Calculated properties

Within PBEsol, B3C3La in R3m is found to have a volume of 10 Å³/atom.